Relaxed structures from a DFT study of these cases:
- N on Si's site with added H near the interface of Si4O5N2 on Si(001)
- N on Si's site near the interface of Si4O5N2 on Si(001)

They can include metastable forms and reference structures, such as a clean host or a free molecule. Learned potentials proposed many of the starting structures, and made any amorphous part.

A periodic cell (H7N23O54Si153), relaxed in r2SCAN:
237
Lattice="11.5491 0 0 0 11.5491 0 -0.5436 -0.5228 28.8671" pbc="T T T"
O 10.885 7.284 0.177
O 3.271 11.32 0.327
O 0.357 11.359 0.324
Si 10.261 11.423 0.514
Si 9.27 3.83 0.59
O 5.123 6.011 0.598
Si 4.913 11.24 0.629
Si 2.18 3.541 0.657
Si 4.548 7.523 0.655
Si 5.178 3.268 0.834
Si 9.437 7.437 1.013
Si 2.246 7.576 1.019
Si 1.816 11.346 1.132
O 5.526 8.061 1.842
Si 9.507 1.776 1.86
Si 5.44 5.222 2.044
Si 1.763 5.51 2.022
Si 9.507 9.577 1.962
Si 5.448 1.443 2.148
Si 9.337 5.504 2.241
Si 1.813 1.819 2.253
Si 5.495 9.652 2.292
Si 1.783 9.411 2.38
Si 7.51 1.706 3.333
Si 11.325 1.841 3.432
Si 11.368 5.537 3.426
Si 7.348 5.59 3.433
Si 7.572 9.647 3.402
Si 3.615 5.545 3.511
Si 11.297 9.448 3.507
Si 3.674 1.71 3.657
Si 3.651 9.55 3.745
Si 7.451 7.601 4.707
Si 7.416 3.662 4.795
Si 11.297 7.486 4.789
Si 11.332 11.425 4.804
Si 3.664 3.68 4.935
Si 11.335 3.688 4.873
Si 3.654 7.497 4.88
Si 7.502 11.441 4.879
Si 3.609 11.423 5.072
Si 9.36 7.526 6.13
Si 9.433 -0.111 6.197
Si 1.711 3.65 6.243
Si 9.365 3.693 6.173
Si 1.666 7.514 6.157
Si 5.599 7.54 6.193
Si 5.556 3.709 6.314
Si 1.647 11.4 6.282
Si 5.571 11.351 6.327
Si 1.659 5.614 7.543
Si 9.342 5.626 7.535
Si 1.663 9.419 7.545
Si 9.384 9.477 7.497
Si 5.587 1.75 7.624
Si 1.711 1.753 7.629
Si 9.426 1.786 7.58
Si 5.522 5.709 7.673
Si 5.501 9.358 7.682
Si 11.285 5.622 8.899
Si 7.506 9.478 8.928
Si 11.297 9.481 8.879
Si 3.66 1.71 8.954
Si 7.514 1.761 8.958
Si 11.345 1.771 8.96
Si 7.484 5.657 8.979
Si 3.478 5.905 9.003
Si 3.482 9.106 9.024
N 3.078 7.488 9.834
Si 3.646 3.76 10.246
Si -0.154 7.582 10.225
Si -0.171 -0.174 10.302
Si 7.522 -0.161 10.33
Si -0.187 3.697 10.284
Si 7.508 3.695 10.279
Si 7.663 7.6 10.312
Si 3.657 11.221 10.297
H 4.787 8.322 10.895
Si 1.944 7.525 11.27
Si 1.765 3.642 11.63
Si 5.574 3.741 11.609
Si 9.434 3.654 11.613
Si 1.777 -0.18 11.679
Si 5.575 -0.158 11.683
Si 9.471 -0.152 11.679
Si 9.566 7.616 11.654
Si 5.862 7.813 11.772
Si 9.518 5.622 12.841
Si 1.848 5.65 12.821
Si 5.549 5.761 12.822
Si 1.959 9.376 12.922
Si 5.564 1.8 12.994
Si 9.463 1.768 13.047
Si 1.763 1.745 13.051
Si 9.539 9.51 13.085
Si 5.789 9.628 13.248
Si 7.543 5.813 14.025
Si -0.126 5.485 14.177
Si 3.714 5.714 14.277
Si -0.006 9.383 14.316
Si -0.157 1.706 14.429
Si 3.692 1.832 14.428
Si 7.496 1.751 14.362
Si 3.788 9.473 14.504
Si 7.705 9.685 14.604
Si 7.36 3.889 15.265
Si -0.073 7.371 15.507
Si 7.579 7.572 15.597
Si 3.638 3.841 15.719
Si -0.111 -0.266 15.765
Si 3.77 -0.085 15.804
Si -0.207 3.642 15.786
Si 3.768 7.499 15.862
Si 7.69 0.045 16.084
Si 9.109 3.879 16.722
Si 5.657 4.467 16.778
Si 9.536 7.092 16.764
Si 5.816 6.82 16.936
Si 1.724 6.894 16.925
Si 1.786 0.188 17.02
H 1.756 1.686 17.035
Si 1.739 4.39 17.058
Si 5.621 -0.026 17.306
N 9.334 5.438 17.402
Si 9.742 -0.036 17.457
O 8.344 2.785 17.763
O 1.394 7.855 18.227
O 5.396 10.125 18.202
O 6.074 3.966 18.325
N 5.68 1.361 18.422
N 9.809 7.644 18.405
O 10.309 1.127 18.504
O 2.013 3.721 18.544
O 6.302 6.985 18.501
O 9.508 10.247 18.451
Si 6.939 2.614 18.59
Si 9.73 6.016 18.941
Si 1.876 -0.044 19.36
Si 9.415 8.947 19.41
O 11.157 5.451 19.463
Si 4.457 9.95 19.543
N 3.593 -0.092 19.609
O 3.441 8.679 19.552
Si 1.832 8.384 19.686
Si 4.571 1.335 19.788
Si 7.161 7.072 19.876
Si 10.905 1.333 20.022
N 1.081 1.498 19.951
Si 1.954 3.052 20.027
N 7.827 8.673 20.001
O 7.443 2.32 20.092
N 8.508 5.933 20.113
N 1.215 10.001 20.058
N 3.514 2.535 20.572
O 1.378 7.113 20.68
O 7.587 -0.302 20.803
Si 0.466 5.712 20.823
O 10.395 9.035 20.755
O 5.438 9.709 20.805
O 10.628 0.004 20.891
O 10.178 2.509 20.88
H 6.167 6.848 20.926
O 1.351 4.306 20.971
Si 7.042 9.745 21.064
Si 7.081 1.189 21.223
Si -0.083 10.204 21.176
N 5.401 1.171 21.34
Si 9.028 5.652 21.723
N 10.763 5.879 22.032
H 2.938 0.516 22.079
Si 3.909 1.613 22.072
O 8.649 4.157 22.209
Si 9.284 2.677 22.25
O 8.03 1.655 22.444
O 8.1 6.689 22.555
O 7.331 9.264 22.598
O 0.536 10.382 22.675
Si 7.23 7.812 23.317
O 5.639 7.431 23.367
O 3.964 2.043 23.647
O 10.2 2.45 23.554
Si 10.955 6.161 23.727
H 1.217 4.693 23.767
O 10.792 7.744 24.088
Si 1.001 10.893 24.171
H 7.066 4.373 24.338
N 0.849 5.453 24.324
O 3.219 8.082 24.338
O 2.509 -0.063 24.364
O 9.637 5.53 24.458
O 0.049 0.555 24.65
Si 4.701 7.506 24.687
Si 3.578 1.04 24.914
Si 10.476 1.671 24.943
N 7.828 7.744 24.923
N 0.87 9.484 25.131
N 7.101 4.944 25.172
Si 8.376 6.079 25.321
O 4.902 0.262 25.429
O 4.593 6.018 25.366
Si 10.897 8.755 25.36
Si 2.187 8.496 25.544
O 9.78 9.915 25.454
O 9.187 0.921 25.58
N 5.368 8.61 25.828
O 10.961 2.789 25.993
Si 1.332 5.544 25.98
Si 7.05 8.825 26.038
N 7.258 10.548 26.032
O 3.018 1.953 26.127
Si 5.721 5.135 26.167
O 1.793 7.074 26.22
Si 8.883 11.024 26.247
O 2.465 4.47 26.409
Si 5.915 -0.09 26.665
O 10.87 7.912 26.736
O 2.949 9.374 26.655
N 5.084 3.666 26.8
N 8.856 6.148 26.949
Si 3.389 3.281 27.02
N -0.012 5.249 27.028
Si 4.441 9.09 27.178
O 6.472 1.289 27.311
Si -0.416 3.609 27.369
O 6.276 6.026 27.418
Si 10.442 6.508 27.44
O 7.444 8.373 27.556
O 9.202 -0.503 27.843
Si 6.064 2.745 27.935
N 5.08 10.529 27.891
Si 7.609 6.786 27.951
O 0.713 2.814 28.197
O 4.354 7.873 28.222
O 9.887 3.58 28.369
O 7.422 3.437 28.473
H 1.182 7.297 28.531
N 3.175 2.97 28.734

A periodic cell (H7N23O54Si153), relaxed in r2SCAN:
237
Lattice="11.5491 0 0 0 11.5491 0 -0.5436 -0.5228 28.8671" pbc="T T T"
O 10.938 7.286 0.162
O 3.332 11.329 0.335
O 0.428 11.358 0.305
Si 10.335 11.422 0.518
Si 9.331 3.832 0.577
O 5.171 6.024 0.598
Si 4.974 11.256 0.632
Si 2.213 3.558 0.662
Si 4.598 7.537 0.659
Si 5.206 3.276 0.831
Si 9.5 7.448 1.01
Si 2.299 7.586 1.02
Si 1.875 11.354 1.13
O 5.584 8.072 1.843
Si 9.616 1.79 1.858
Si 5.498 5.229 2.037
Si 1.824 5.524 2.03
Si 9.594 9.582 1.97
Si 5.513 1.457 2.154
Si 1.873 1.827 2.248
Si 9.422 5.509 2.229
Si 5.569 9.665 2.287
Si 1.85 9.422 2.382
Si 7.615 1.72 3.284
Si 7.427 5.591 3.409
Si 11.442 5.551 3.44
Si 7.654 9.657 3.385
Si 11.422 1.851 3.474
Si 3.681 5.557 3.512
Si 11.378 9.456 3.528
Si 3.723 1.723 3.655
Si 3.722 9.567 3.741
Si 7.556 7.606 4.676
Si 7.62 -0.074 4.833
Si 7.531 3.652 4.752
Si 11.394 7.495 4.814
Si 11.435 11.42 4.843
Si 3.727 3.693 4.935
Si 11.444 3.719 4.907
Si 3.738 7.513 4.873
Si 3.671 11.437 5.069
Si 9.448 7.528 6.133
Si 5.707 7.556 6.144
Si 9.519 -0.11 6.205
Si 5.667 3.672 6.232
Si 9.457 3.696 6.171
Si 1.773 7.532 6.186
Si 5.683 11.427 6.234
Si 1.815 3.718 6.317
Si 1.747 11.383 6.347
Si 9.484 5.625 7.535
Si 5.725 5.654 7.534
Si 5.702 9.457 7.531
Si 9.516 9.473 7.507
Si 1.75 1.777 7.642
Si 5.635 1.766 7.611
Si 9.479 1.79 7.58
Si 1.812 9.381 7.643
Si 1.826 5.708 7.665
Si 3.691 1.75 8.949
Si 7.552 1.757 8.945
Si 7.597 5.62 8.93
Si 3.829 9.262 8.941
Si -0.15 9.457 8.937
Si 7.606 9.491 8.892
Si 11.379 1.778 8.977
Si -0.162 5.658 8.959
Si 3.848 5.855 8.956
N 4.102 7.591 9.9
Si 7.515 7.575 10.233
Si -0.166 -0.17 10.32
Si 7.532 -0.166 10.313
Si -0.167 3.704 10.301
Si 7.526 3.682 10.272
Si 3.697 3.773 10.269
Si 11.319 7.587 10.333
Si 3.673 11.279 10.292
H 3.198 7.572 10.529
Si 5.442 7.612 11.319
Si 1.769 3.689 11.648
Si 5.596 3.674 11.628
Si 9.433 3.652 11.617
Si 9.391 7.61 11.64
Si 1.762 -0.206 11.7
Si 5.565 -0.165 11.653
Si 9.451 -0.157 11.684
Si 1.613 7.551 11.748
Si 5.41 5.732 12.74
Si 9.414 5.618 12.848
Si 5.541 1.749 13.013
Si 1.738 1.753 13.037
Si 9.421 1.765 13.05
Si 1.646 5.598 12.998
Si 5.504 9.448 12.983
Si 1.705 9.443 13.112
Si 9.391 9.495 13.077
Si 7.402 5.82 13.973
Si 11.248 5.419 14.281
Si 3.621 5.678 14.284
Si -0.205 1.713 14.429
Si 7.451 1.738 14.376
Si 3.649 1.806 14.431
Si -0.232 9.438 14.433
Si 3.653 9.439 14.489
Si 7.457 9.593 14.451
Si 7.254 3.896 15.244
Si -0.176 7.365 15.527
Si 7.474 7.546 15.572
Si 3.569 3.81 15.728
Si -0.239 -0.213 15.823
Si 3.704 -0.123 15.791
Si 11.222 3.6 15.843
Si 3.694 7.47 15.859
Si 7.563 -0.032 16.022
Si 9.005 3.87 16.715
Si 5.569 4.452 16.794
Si 9.439 7.083 16.767
Si 5.736 6.8 16.948
Si 1.64 6.879 16.915
Si 1.717 0.161 17.011
H 1.732 1.66 17.027
Si 1.655 4.367 17.053
Si 5.537 -0.052 17.296
N 9.235 5.426 17.407
Si 9.632 -0.028 17.483
O 8.234 2.748 17.716
O 1.34 7.843 18.221
O 5.331 10.104 18.207
O 5.996 3.948 18.336
N 5.606 1.337 18.412
N 9.726 7.631 18.408
O 1.953 3.705 18.537
O 6.255 6.974 18.504
O 9.439 10.235 18.459
O 10.171 1.125 18.557
Si 6.855 2.59 18.581
Si 9.662 6.002 18.94
Si 1.813 -0.061 19.349
O 11.098 5.442 19.449
Si 9.353 8.935 19.419
N 3.527 -0.111 19.614
O 3.387 8.66 19.562
Si 4.399 9.934 19.552
Si 1.778 8.37 19.678
Si 4.506 1.315 19.782
N 1.011 1.481 19.937
Si 7.106 7.057 19.885
Si 10.833 1.32 20.044
Si 1.891 3.032 20.016
N 7.768 8.66 20.018
N 1.154 9.985 20.045
O 7.385 2.307 20.077
N 8.455 5.918 20.126
N 3.452 2.52 20.563
O 1.329 7.096 20.669
O 7.534 -0.306 20.803
Si 0.417 5.697 20.805
O 10.343 9.023 20.759
O 5.383 9.704 20.815
O 10.583 -0.008 20.927
O 10.128 2.505 20.907
H 6.115 6.827 20.937
O 1.295 4.289 20.959
Si 6.988 9.742 21.072
Si 7.026 1.186 21.217
Si -0.125 10.187 21.18
N 5.345 1.162 21.329
Si 8.995 5.647 21.731
N 10.732 5.869 22.026
H 2.878 0.526 22.089
Si 3.86 1.613 22.067
O 8.603 4.161 22.235
Si 9.229 2.676 22.27
O 7.968 1.659 22.443
O 8.093 6.703 22.564
O 7.297 9.277 22.609
O 0.536 10.356 22.667
Si 7.227 7.823 23.326
O 5.642 7.424 23.381
O 3.946 2.045 23.641
O 10.147 2.449 23.573
H 1.257 4.737 23.726
Si 10.956 6.166 23.714
O 10.797 7.752 24.069
Si 1.012 10.886 24.153
H 7.075 4.393 24.343
N 0.86 5.466 24.304
O 3.236 8.097 24.346
O 2.52 -0.07 24.371
O 9.649 5.539 24.465
O 0.055 0.554 24.603
Si 4.714 7.517 24.702
Si 3.589 1.038 24.913
Si 10.495 1.67 24.94
N 7.84 7.758 24.928
N 0.886 9.485 25.127
N 7.115 4.96 25.179
Si 8.389 6.094 25.324
Si 10.913 8.756 25.345
O 4.926 0.272 25.419
O 4.607 6.036 25.397
O 9.8 9.92 25.454
O 9.227 0.929 25.626
Si 2.203 8.504 25.551
N 5.387 8.63 25.831
O 11.043 2.78 25.969
Si 1.357 5.547 25.959
Si 7.069 8.839 26.046
N 7.287 10.561 26.037
O 3.047 1.95 26.136
Si 5.743 5.152 26.182
O 1.82 7.074 26.217
Si 8.915 11.023 26.264
O 2.485 4.466 26.391
Si 5.943 -0.073 26.654
O 10.897 7.91 26.719
O 2.963 9.379 26.668
N 5.111 3.678 26.807
N 8.88 6.161 26.949
Si 3.415 3.287 27.016
N 0.015 5.25 27.006
Si 4.461 9.111 27.181
O 6.504 1.306 27.3
Si -0.379 3.609 27.344
O 6.309 6.037 27.434
Si 10.473 6.508 27.424
O 7.466 8.387 27.564
Si 6.092 2.753 27.94
N 5.111 10.55 27.885
O 9.239 11.023 27.86
Si 7.642 6.802 27.959
O 0.728 2.832 28.218
O 4.393 7.897 28.231
O 9.886 3.572 28.293
O 7.44 3.433 28.521
H 1.234 7.303 28.531
N 3.202 2.983 28.733

A periodic cell (H7N23O54Si153), relaxed in r2SCAN:
237
Lattice="11.5491 0 0 0 11.5491 0 -0.5436 -0.5228 28.8671" pbc="T T T"
O 10.914 7.311 0.166
O 0.396 11.385 0.319
O 3.304 11.356 0.335
Si 10.301 11.452 0.518
Si 9.301 3.874 0.566
O 5.148 6.049 0.6
Si 4.948 11.278 0.634
Si 2.194 3.582 0.655
Si 4.573 7.561 0.658
Si 5.193 3.308 0.828
Si 9.471 7.473 1.009
Si 2.273 7.617 1.022
Si 1.848 11.383 1.137
Si 9.567 1.844 1.823
O 5.555 8.099 1.844
Si 5.469 5.26 2.045
Si 1.794 5.552 2.028
Si 9.554 9.603 1.974
Si 5.489 1.489 2.145
Si 1.84 1.863 2.245
Si 9.381 5.542 2.236
Si 5.534 9.689 2.296
Si 1.82 9.45 2.389
Si 7.585 1.783 3.275
Si 11.358 1.916 3.429
Si 7.389 5.639 3.425
Si 11.406 5.595 3.439
Si 7.615 9.684 3.402
Si 3.648 5.593 3.516
Si 11.342 9.487 3.529
Si 3.7 1.764 3.642
Si 3.69 9.595 3.752
Si 7.488 7.635 4.724
Si 11.354 -0.054 4.777
Si 7.6 -0.013 4.804
Si 7.472 3.71 4.778
Si 11.364 7.527 4.833
Si 3.695 3.727 4.937
Si 11.395 3.76 4.899
Si 3.698 7.541 4.891
Si 3.642 -0.064 5.053
Si 9.406 7.546 6.144
Si 1.656 -0.055 6.234
Si 9.479 -0.097 6.202
Si 5.68 -0.05 6.185
Si 9.411 3.717 6.177
Si 1.744 7.585 6.219
Si 5.63 7.607 6.216
Si 1.773 3.764 6.3
Si 5.603 3.765 6.285
Si 9.407 5.64 7.547
Si 9.451 9.478 7.529
Si 1.738 9.552 7.52
Si 5.622 9.576 7.509
Si 1.724 1.824 7.616
Si 5.622 1.814 7.594
Si 9.452 1.8 7.578
Si 1.779 5.723 7.686
Si 5.573 5.731 7.676
Si 3.686 9.635 8.781
Si 3.678 1.817 8.917
Si 7.53 1.754 8.946
Si 11.337 5.622 8.935
Si -0.157 9.477 8.893
Si 7.514 9.486 8.895
Si 11.365 1.772 8.962
Si 7.524 5.622 8.958
Si 3.66 5.754 9.197
H 3.598 8.033 9.946
Si 3.663 -0.116 10.236
Si -0.169 -0.18 10.308
Si 7.516 -0.177 10.315
Si -0.178 3.68 10.304
Si 3.677 3.689 10.316
Si 7.514 3.666 10.285
Si -0.094 7.565 10.262
Si 7.418 7.565 10.265
N 3.615 7.147 10.585
Si 5.331 7.468 11.533
Si 5.54 -0.206 11.635
Si 9.431 3.62 11.621
Si 1.946 7.385 11.59
Si 9.448 7.591 11.599
Si 9.454 -0.178 11.669
Si 1.758 3.582 11.662
Si 5.601 3.609 11.655
Si 1.788 11.332 11.657
Si 9.474 5.601 12.823
Si 5.513 5.604 12.873
Si 5.562 1.681 13.028
Si 1.772 5.5 12.983
Si 1.877 9.362 12.988
Si 5.521 9.416 13.013
Si 9.443 9.459 13.049
Si 1.741 1.677 13.07
Si 9.44 1.728 13.053
Si 7.514 5.764 14.03
Si -0.224 5.415 14.238
Si 3.689 5.601 14.348
Si -0.12 9.347 14.322
Si -0.19 1.66 14.44
Si 7.478 1.692 14.38
Si 3.67 1.761 14.443
Si 7.511 9.555 14.441
Si 3.704 9.414 14.523
Si 7.317 3.835 15.271
Si -0.127 7.332 15.52
Si 7.517 7.52 15.588
Si 3.733 -0.149 15.818
Si -0.271 3.577 15.819
Si 3.605 3.742 15.778
Si -0.165 11.239 15.771
Si 3.725 7.431 15.875
Si 7.605 -0.072 16.022
Si 9.06 3.832 16.734
Si 5.619 4.41 16.802
Si 9.482 7.058 16.772
Si 1.675 6.845 16.93
Si 5.771 6.764 16.95
Si 1.743 0.123 17.021
H 1.719 1.623 17.025
Si 1.688 4.334 17.068
Si 5.58 -0.083 17.308
Si 9.688 -0.101 17.446
N 9.282 5.398 17.407
O 8.304 2.719 17.757
O 1.363 7.812 18.23
O 5.363 10.072 18.212
O 6.052 3.92 18.344
N 5.651 1.307 18.422
N 9.771 7.6 18.412
O 10.254 1.068 18.495
O 6.278 6.941 18.505
O 9.468 10.193 18.452
Si 6.906 2.56 18.595
O 1.953 3.678 18.556
Si 9.693 5.973 18.946
Si 1.841 -0.091 19.361
Si 9.384 8.901 19.422
O 11.123 5.407 19.463
N 3.558 -0.136 19.613
O 3.41 8.633 19.563
Si 4.424 9.905 19.554
Si 1.801 8.34 19.69
Si 4.538 1.289 19.788
N 1.038 1.448 19.946
Si 7.129 7.031 19.886
Si 10.858 1.284 20.011
Si 1.91 3.003 20.034
N 7.793 8.633 20.01
O 7.413 2.284 20.097
N 8.478 5.896 20.125
N 1.182 9.956 20.06
N 3.477 2.493 20.565
O 1.353 7.065 20.679
O 7.555 -0.33 20.792
Si 0.436 5.669 20.822
O 10.367 8.993 20.765
O 5.408 9.674 20.816
O 10.586 -0.041 20.887
O 10.139 2.467 20.869
H 6.134 6.806 20.935
O 1.312 4.258 20.981
Si 7.014 9.717 21.064
Si 7.052 1.156 21.228
Si -0.111 10.169 21.182
N 5.371 1.138 21.339
Si 9.007 5.627 21.735
N 10.742 5.858 22.033
H 2.912 0.495 22.091
Si 3.884 1.591 22.072
Si 9.258 2.648 22.248
O 8.627 4.131 22.217
O 8.005 1.623 22.447
O 8.088 6.675 22.562
O 7.327 9.258 22.599
O 0.53 10.379 22.669
Si 7.23 7.809 23.323
O 5.639 7.435 23.373
O 10.186 2.437 23.545
O 3.951 2.044 23.638
H 1.242 4.728 23.748
Si 10.954 6.17 23.721
O 10.791 7.757 24.069
Si 1.009 10.898 24.161
N 0.859 5.478 24.31
O 3.229 8.109 24.339
O 2.518 -0.062 24.371
H 7.075 4.385 24.35
O 9.643 5.54 24.464
O 0.062 0.565 24.632
Si 4.708 7.53 24.694
Si 3.584 1.048 24.917
Si 10.494 1.682 24.938
N 7.835 7.759 24.925
N 0.877 9.493 25.123
N 7.107 4.965 25.177
Si 8.384 6.096 25.327
Si 10.903 8.766 25.343
O 4.919 0.285 25.425
O 4.599 6.047 25.382
O 9.79 9.931 25.444
Si 2.199 8.518 25.547
O 9.216 0.94 25.604
N 5.379 8.641 25.825
O 11.007 2.808 25.967
Si 1.349 5.566 25.966
Si 7.062 8.85 26.037
N 7.277 10.573 26.032
O 3.033 1.967 26.13
Si 5.731 5.163 26.174
O 1.815 7.092 26.219
Si 8.905 11.037 26.254
O 2.475 4.482 26.389
Si 5.935 -0.06 26.662
O 10.884 7.926 26.72
O 2.958 9.4 26.657
N 5.095 3.69 26.796
Si 3.402 3.303 27.013
N 0.006 5.273 27.01
N 8.87 6.171 26.951
Si 4.454 9.125 27.178
O 6.492 1.321 27.307
Si -0.395 3.633 27.344
O 6.293 6.055 27.422
Si 10.46 6.526 27.43
O 7.458 8.4 27.554
O 9.229 11.043 27.848
Si 6.079 2.776 27.934
N 5.098 10.563 27.888
Si 7.627 6.814 27.954
O 0.718 2.848 28.202
O 4.377 7.911 28.224
O 9.883 3.619 28.309
O 7.428 3.478 28.482
H 1.208 7.337 28.535
N 3.188 3.008 28.73

A periodic cell (H7N23O54Si153, charge +1, net moment 1 μB), relaxed in r2SCAN:
237
Lattice="11.5491 0 0 0 11.5491 0 -0.5436 -0.5228 28.8671" pbc="T T T"
O 10.936 7.285 0.164
O 3.33 11.331 0.335
O 0.425 11.358 0.306
Si 10.332 11.424 0.511
Si 9.328 3.834 0.575
O 5.17 6.023 0.596
Si 4.973 11.255 0.625
Si 2.212 3.556 0.656
Si 4.597 7.535 0.655
Si 5.205 3.274 0.825
Si 9.496 7.447 1.005
Si 2.296 7.585 1.01
Si 1.873 11.354 1.126
Si 9.611 1.79 1.856
O 5.573 8.068 1.85
Si 5.495 5.227 2.033
Si 1.82 5.524 2.021
Si 9.589 9.582 1.962
Si 5.511 1.456 2.149
Si 1.87 1.827 2.244
Si 9.416 5.51 2.228
Si 5.564 9.664 2.281
Si 1.847 9.42 2.375
Si 7.608 1.72 3.282
Si 7.422 5.593 3.405
Si 11.439 5.551 3.432
Si 7.65 9.657 3.378
Si 11.418 1.851 3.468
Si 3.675 5.558 3.503
Si 11.374 9.457 3.518
Si 3.722 1.723 3.647
Si 3.717 9.568 3.734
Si 7.524 3.655 4.747
Si 7.55 7.607 4.67
Si 7.612 -0.077 4.829
Si 11.388 7.496 4.804
Si 11.429 11.419 4.834
Si 3.723 3.694 4.926
Si 11.439 3.72 4.9
Si 3.733 7.513 4.863
Si 3.667 11.438 5.061
Si 9.443 7.529 6.124
Si 5.698 7.557 6.138
Si 9.513 -0.109 6.196
Si 5.658 3.673 6.229
Si 9.451 3.694 6.163
Si 1.767 7.532 6.174
Si 5.675 11.425 6.231
Si 1.812 3.713 6.305
Si 1.743 11.387 6.335
Si 9.473 5.624 7.522
Si 5.72 5.659 7.532
Si 5.694 9.453 7.532
Si 9.503 9.473 7.496
Si 1.746 1.777 7.636
Si 5.635 1.766 7.604
Si 9.473 1.79 7.573
Si 1.817 5.707 7.649
Si 1.803 9.383 7.626
Si 3.69 1.75 8.935
Si 7.55 1.756 8.94
Si -0.169 5.636 8.94
Si 7.592 5.615 8.927
Si 3.809 9.279 8.94
Si -0.157 9.48 8.919
Si 7.599 9.495 8.89
Si 11.375 1.778 8.967
Si 3.832 5.838 8.952
N 4.055 7.597 9.948
Si 7.509 7.574 10.223
Si -0.174 -0.163 10.318
Si 7.53 -0.164 10.312
Si -0.177 3.698 10.298
Si 7.524 3.679 10.269
Si 3.7 3.76 10.269
Si 11.283 7.586 10.276
Si 3.677 11.292 10.292
H 3.183 7.579 10.536
Si 5.447 7.612 11.349
Si 9.428 3.646 11.617
Si 1.766 3.671 11.631
Si 5.599 3.669 11.628
Si 9.38 7.609 11.649
Si 1.761 -0.186 11.684
Si 5.567 -0.161 11.655
Si 9.448 -0.153 11.683
Si 1.416 7.553 11.882
Si 5.418 5.72 12.749
Si 9.416 5.613 12.845
Si 5.546 1.75 13.017
Si 1.742 1.754 13.046
Si 1.676 5.549 13.021
Si 5.515 9.462 12.998
Si 9.422 1.765 13.054
Si 1.733 9.496 13.134
Si 9.395 9.5 13.077
Si 7.411 5.827 13.981
Si 11.246 5.429 14.286
Si 3.643 5.682 14.305
Si -0.203 1.713 14.429
Si 7.455 1.74 14.38
Si 3.655 1.808 14.435
Si -0.234 9.434 14.439
Si 3.677 9.442 14.513
Si 7.468 9.599 14.464
Si 7.257 3.898 15.245
Si -0.17 7.367 15.539
Si 7.478 7.55 15.579
Si 3.576 3.808 15.738
Si -0.226 -0.212 15.825
Si 3.71 -0.114 15.803
Si 11.233 3.6 15.846
Si 3.699 7.472 15.877
Si 7.569 -0.025 16.029
Si 9.009 3.874 16.717
Si 5.578 4.453 16.8
Si 9.44 7.083 16.777
Si 1.644 6.88 16.931
Si 1.724 0.16 17.023
H 1.73 1.66 17.022
Si 5.745 6.801 16.958
Si 1.662 4.369 17.064
Si 5.545 -0.051 17.306
N 9.244 5.426 17.408
Si 9.639 -0.033 17.488
O 8.24 2.745 17.707
O 1.34 7.85 18.225
O 5.337 10.102 18.204
O 6.009 3.948 18.336
N 5.612 1.34 18.411
N 9.732 7.63 18.41
O 10.186 1.124 18.546
O 1.959 3.699 18.538
O 6.263 6.973 18.508
O 9.441 10.229 18.454
Si 6.865 2.587 18.583
Si 9.67 6.001 18.947
Si 1.821 -0.062 19.363
O 11.108 5.444 19.448
Si 9.357 8.934 19.425
N 3.537 -0.111 19.61
O 3.393 8.66 19.555
Si 4.405 9.932 19.554
Si 1.784 8.371 19.687
Si 4.512 1.316 19.787
N 1.018 1.48 19.938
Si 7.113 7.054 19.895
Si 10.839 1.32 20.043
Si 1.898 3.031 20.023
N 7.772 8.658 20.02
O 7.4 2.3 20.073
N 8.461 5.915 20.127
N 1.162 9.985 20.053
N 3.459 2.519 20.564
O 1.337 7.095 20.67
O 7.54 -0.308 20.799
Si 0.422 5.697 20.81
O 10.35 9.022 20.758
O 5.389 9.702 20.815
O 10.583 -0.011 20.916
O 10.133 2.505 20.9
H 6.115 6.823 20.939
O 1.3 4.288 20.959
Si 6.994 9.741 21.077
Si 7.037 1.183 21.219
Si -0.123 10.188 21.186
N 5.355 1.165 21.328
Si 9 5.646 21.736
N 10.736 5.869 22.027
H 2.891 0.523 22.088
Si 3.87 1.613 22.073
O 8.608 4.158 22.232
Si 9.239 2.675 22.269
O 7.98 1.655 22.442
O 8.094 6.704 22.558
O 7.303 9.277 22.611
O 0.533 10.363 22.67
Si 7.229 7.822 23.328
O 5.644 7.425 23.378
O 3.952 2.045 23.644
O 10.16 2.447 23.566
H 1.241 4.715 23.739
Si 10.96 6.166 23.717
O 10.802 7.751 24.072
Si 1.014 10.888 24.159
H 7.074 4.388 24.345
N 0.862 5.464 24.305
O 3.237 8.099 24.345
O 2.523 -0.069 24.368
O 9.648 5.538 24.459
O 0.059 0.556 24.611
Si 4.714 7.517 24.699
Si 3.591 1.037 24.914
Si 10.497 1.671 24.94
N 7.843 7.755 24.928
N 0.887 9.486 25.129
N 7.115 4.958 25.178
Si 8.39 6.091 25.323
Si 10.914 8.757 25.348
O 4.928 0.272 25.419
O 4.606 6.036 25.394
Si 2.204 8.504 25.55
O 9.801 9.921 25.453
O 9.225 0.932 25.619
N 5.389 8.628 25.83
O 11.037 2.786 25.968
Si 1.357 5.547 25.96
Si 7.071 8.838 26.044
N 7.288 10.56 26.035
O 3.046 1.949 26.136
Si 5.742 5.152 26.179
O 1.818 7.074 26.216
Si 8.915 11.026 26.258
O 2.485 4.465 26.392
Si 5.946 -0.073 26.652
O 10.896 7.912 26.723
O 2.964 9.376 26.67
N 5.11 3.677 26.805
N 8.881 6.158 26.949
Si 3.415 3.286 27.012
N 0.016 5.251 27.01
Si 4.464 9.11 27.178
O 6.507 1.305 27.3
Si -0.381 3.61 27.343
O 6.307 6.036 27.433
Si 10.473 6.508 27.424
O 7.468 8.386 27.563
Si 6.093 2.753 27.933
N 5.112 10.55 27.883
O 9.237 11.03 27.856
Si 7.641 6.8 27.954
O 0.726 2.828 28.215
O 4.4 7.902 28.235
O 9.89 3.573 28.3
O 7.437 3.436 28.521
H 1.229 7.306 28.524
N 3.202 2.982 28.732
